DFT results

perovskite LaO3Y, O 1s core level, reference: IrO2, in space group 136 | r2SCAN | binding energy E_B (E_VBM = 0) 527.28 eV | shift in binding energy -2.72 eV | core-level shift in the initial-state approximation -4.15 eV | screening correction to the initial-state core-level shift 1.44 eV
CdI2-type HfSe2, Hf 4f core level, reference: hafnium, in space group 194 | r2SCAN | binding energy E_B (E_VBM = 0) 15.70 eV | shift in binding energy 1.50 eV | core-level shift in the initial-state approximation 0.74 eV | screening correction to the initial-state core-level shift 0.77 eV
α-Fe2O3, O 1s core level | HSE06 | binding energy E_B (E_VBM = 0) 526.85 eV
zinc blende Ge0.5Si0.5, Ge 3d core level, reference: germanium, in space group 227 | r2SCAN | binding energy E_B (E_VBM = 0) 29.06 eV | shift in binding energy -0.30 eV | core-level shift in the initial-state approximation -0.44 eV | screening correction to the initial-state core-level shift 0.14 eV
ordered Ga0.25Al0.75N [Pmn2_1], Al 2p3/2 core level | HSE06 | binding energy E_B (E_VBM = 0) 70.84 eV
MnO3Si [P2_1/c], O 1s core level, reference: IrO2, in space group 136 | r2SCAN | binding energy E_B (E_VBM = 0) 531.11 eV | shift in binding energy 1.11 eV | core-level shift in the initial-state approximation -1.36 eV | screening correction to the initial-state core-level shift 2.47 eV
BaK2MnO8V2 [P-3m1], O 1s core level | r²SCAN+U | binding energy E_B (E_VBM = 0) 528.79 eV
CdCu2GeS2Se2 [C2], S 2p3/2 core level | HSE06 | binding energy E_B (E_VBM = 0) 161.43 eV
γ-O2Te, O 1s core level | HSE06 | binding energy E_B (E_VBM = 0) 527.49 eV
ordered In0.25Ga0.75As [P-43m], Ga 2p core level, reference: gallium, in space group 64 | r2SCAN | binding energy E_B (E_VBM = 0) 1116.69 eV | shift in binding energy 0.29 eV | core-level shift in the initial-state approximation -0.27 eV | screening correction to the initial-state core-level shift 0.56 eV
Mo2SeS3 [P3m1], S 2p core level, reference: 2H-TaS2, in space group 194 | r2SCAN | binding energy E_B (E_VBM = 0) 161.82 eV | shift in binding energy 1.01 eV | core-level shift in the initial-state approximation 0.83 eV | screening correction to the initial-state core-level shift 0.17 eV
O6RhScSr3 [R-3c], Sc 2p core level, reference: scandium, in space group 194 | r2SCAN | binding energy E_B (E_VBM = 0) 399.38 eV | shift in binding energy 1.08 eV | core-level shift in the initial-state approximation -1.22 eV | screening correction to the initial-state core-level shift 2.30 eV